compound  functional  remark  Schottky barrier Φn [eV]  Schottky barrier Φp [eV]
Ti(101̄0)/MgO(100)  r²SCAN+rVV10 with HSE06 band edges  this method failed a lab check: a barrier's change between two metals on one substrate  2.21  4.49
MgCu₂(100)/cubic ZnS(110)  r²SCAN+rVV10 with HSE06 band edges  this method failed a lab check: a barrier's change between two metals on one substrate  1.22  2.18